Computed values

BaSrAg2Au2Sn2Se8 (space group P2), -2% biaxial strain in the (001) plane by r2SCAN meta-GGA -> total energy per atom referenced to zero strain 2.794 meV atom⁻¹, half-trace of the in-plane stress tensor (compression negative) -0.763 GPa
chalcopyrite zinc tin phosphide, ε$_{biax}$ = +3% in the (110) plane, all other strains zero by DFT (PBEsol) -> total energy per atom referenced to zero strain 20.24 meV atom⁻¹, half-trace of the in-plane stress tensor (compression negative) 4.665 GPa
Fe$_6$InSb (space group P4/mmm), +3.6% (001) biaxial strain by DFT-LDA -> total energy per atom referenced to zero strain 10.82 meV atom⁻¹, half-trace of the in-plane stress tensor (compression negative) 2.816 GPa
Ni$_3$Pt$_4$Cu (space group P4/mmm), +3% strain applied along the [001] axis by PET-OMat-S (machine-learned potential) -> total energy per atom referenced to zero strain 4.950 meV atom⁻¹, σ (uniaxial, tension positive) 3.990 GPa
In2Ga2P3Sb (space group Cm), +3% biaxial strain in the (010) plane, other dimensions held by MACE-MPA-0 (machine-learned potential) -> total energy per atom referenced to zero strain 18.59 meV atom⁻¹, half-trace of the in-plane stress tensor (compression negative) 3.579 GPa
orthorhombic BaCu$_2$Se$_2$, -1.5% (001) biaxial strain by DFT-LDA -> total energy per atom referenced to zero strain 3.977 meV atom⁻¹, half-trace of the in-plane stress tensor (compression negative) -2.104 GPa
Ga$_4$Al$_4$TeSe$_7$ (space group P3m1), +0.75% (0001) biaxial strain by PET-MAD-S 1.6+D3(BJ) (machine-learned potential) -> total energy per atom referenced to zero strain 1.012 meV atom⁻¹, half-trace of the in-plane stress tensor (compression negative) 0.843 GPa
RuCu$_3$Al$_5$ (space group I$\bar{4}$m2), -1.2% strain applied along the [100] axis by PET-OMat-S (machine-learned potential) -> total energy per atom referenced to zero strain 0.361 meV atom⁻¹, σ (uniaxial, tension positive) -0.608 GPa